[r2SCAN] BaIrAl6 [P4/mmm]: resistivity times mean free path along worst axis = 31.0 ×10⁻¹⁶ Ω m²
[r2SCAN] tetragonal Al5Sc4Ca [P4/mmm]: formation energy = -0.41 eV per atom
[r2SCAN] orthorhombic Y3Ca3Ge4 [Amm2]: mean interband ε2 from 800 to 2500 nm = 14
[HSE06] monoclinic PtSr2Br [P2_1/m]: calculated band gap with spin-orbit coupling = 0.00 eV
[r2SCAN] tetragonal Ni4TmP2 [P4_2/mnm]: formation energy = -0.89 eV per atom
[r²SCAN+rVV10] orthorhombic ScPoBr [Pmmn]: hole density of states mass = 0.70 m_e, effective density of valence states at 300 K = 1.5e+19 per cm³, distance to the next valence band = 0.93 eV
[r2SCAN] tetragonal IrRb3O4 [I4/mmm]: energy above hull = 0.0 meV/atom, cohesive energy = 3.95 eV/atom, density = 5.36 g/cm³, formation energy with spin-orbit coupling = -1.366 eV/atom
[r2SCAN] tetragonal Ca2Rb3Cl2F5 [I4/mmm]: volume = 21.5 Å³ per atom
[r2SCAN] Sc4AuAsTe2 [P2/m]: plasma frequency = 2.63 eV, rms Fermi velocity = 3.07 ×10⁵ m/s, resistivity times mean free path = 23.5 ×10⁻¹⁶ Ω m², lowest plasma frequency = 2.36 eV, highest plasma frequency = 2.83 eV, resistivity times mean free path along best axis = 20.5 ×10⁻¹⁶ Ω m²
[r²SCAN+rVV10 shifted to the HSE06 gap] cubic BiTlFr2I6 [Fm-3m]: direct absorption at 589 nm = 7.3 per μm, efficiency of an ideal solar cell 0.5 μm thick by direct absorption = 30.2 %
[r2SCAN] monoclinic Sn4CaSr3O12 [Pm]: formation energy = -2.48 eV per atom
[r²SCAN+U+rVV10] TlSnVI6 [P312]: sizes of spin moments (with spin-orbit coupling, V) = 2.56 μB
[r2SCAN] tetragonal Fe4NbZr3 [P4/mmm]: states at the Fermi level per eV per atom of its element (Zr 4d) = 0.40, states at the Fermi level per eV per atom of its element (Nb 4d) = 0.74, states at the Fermi level per eV per atom of its element (Fe 3d) = 0.43
[HSE06] monoclinic PaLa2Li3Se6 [C2/m]: calculated band gap = 0.00 eV
[r2SCAN] monoclinic Pd2SrS4 [P2_1/m]: distance to the next valence band = 0.00 eV
[r2SCAN] Mg4Ag3Zn2 [C2/m]: elastic constant (C11) = 127 GPa, elastic constant (C12) = 47.7 GPa, elastic constant (C13) = 26.4 GPa, elastic constant (C22) = 127 GPa, elastic constant (C23) = 27.1 GPa, elastic constant (C33) = 145 GPa
[r2SCAN] monoclinic Co5Mn [C2/m]: net magnetic moment = 2.15 μB per atom
[r2SCAN] monoclinic V2ZnSrO7 [P2_1/c]: mean electron effective mass = 4.00 electron masses
[r²SCAN+rVV10] SrBi [P4/mmm]: interband ε2 (0.5 eV) = 2.8, interband ε2 (0.75 eV) = 2.7, interband ε2 (1 eV) = 2.2, interband ε2 (1.25 eV) = 3.9, interband ε2 (1.5 eV) = 5.2, interband ε2 (2 eV) = 6.1
[r2SCAN] tetragonal Pd5LaCaSi2 [P4/mmm]: absorption of a small sphere in water (400 to 700 nm) = 19 μm²/μm³, absorption of a small sphere in water (700 to 1350 nm) = 5.6 μm²/μm³
[r2SCAN] SrPdZn2 [R3m]: states at the Fermi level per eV per atom of its element (Sr 4d) = 0.53, states at the Fermi level per eV per atom of its element (Pd 4d) = 0.15, states at the Fermi level per eV per atom of its element (Zn 3d) = 0.008
[r2SCAN] TiCoPd [C2/m]: quadrupole coupling size (Co) = 24.1 MHz, highest NQR line (Co) = 5.06 MHz, field gradient Vzz (Pd) = -2.39 ×10²¹ V/m², field gradient's asymmetry (Pd) = 0.35, quadrupole coupling size (Pd) = 38.1 MHz, highest NQR line (Pd) = 11.2 MHz
[r²SCAN+rVV10] orthorhombic C10H10Cl4N6Zn [Cmc2_1]: distance to the next valence band = 0.00 eV
[HSE06] NaZn2(HPO4)(PO4) [P-1]: calculated least direct gap = 6.18 eV, calculated band gap with spin-orbit coupling = 6.06 eV
[r²SCAN+rVV10] monoclinic ZnAgKBr4 [P2_1/m]: distance to the next valence band = 0.22 eV
[r²SCAN shifted to the HSE06 gap] Rb2PuO4 [I4/mmm]: calculated onset above band gap = 1.23 eV, onset of direct absorption at 10 per μm = 3.79 eV, direct absorption at 589 nm = 0.00 per μm, efficiency of an ideal solar cell 0.5 μm thick by direct absorption = 0.4 %
[r²SCAN+U] trigonal CsFeS2O8 [P-3m1]: mean Bader basin volume (Cs) = 35.7 Å³, mean Bader basin volume (Fe) = 7.4 Å³, mean Bader basin volume (S) = 3.5 Å³, mean Bader basin volume (O) = 16.3 Å³
[r2SCAN] tetragonal Au3IrLa2Ge4 [P4mm]: electrons per atom (filled shells, Au 5d) = 9.5, band centre from the Fermi level (filled shells, Au 5d) = -5.16 eV, electrons per atom (filled shells, Ge 4s) = 1.5, band centre from the Fermi level (filled shells, Ge 4s) = -8.89 eV, electrons per atom (filled shells, Ge 4p) = 2.9, band centre from the Fermi level (filled shells, Ge 4p) = -3.45 eV
[r2SCAN] cubic AgCu4Yb [F-43m]: absorption of a small sphere in water (400 to 700 nm) = 23 μm²/μm³, absorption of a small sphere in water (700 to 1350 nm) = 4.4 μm²/μm³
[r²SCAN+U] monoclinic CeSrI4 [C2/c]: elastic constant (C46) = -0.8 GPa
[r²SCAN+rVV10 shifted to the HSE06 gap] C10H18N4O4S3 [P-1]: onset of direct absorption at 1 per μm = 5.19 eV, calculated onset above band gap = 0.20 eV, onset of direct absorption at 10 per μm = 5.26 eV, direct absorption at 589 nm = 0.00 per μm, efficiency of an ideal solar cell 0.5 μm thick by direct absorption = 0.0 %
[r2SCAN] Y2Rh2Ga [Immm]: quadrupole coupling size (Ga) = 45.5 MHz, highest NQR line (Ga) = 24.1 MHz